Simulation summary

* Ba4AlInSn2As2 (Pm): WC (remark: doubtful: it includes the strain energy of another functional's geometry) formation energy -0.74 eV per atom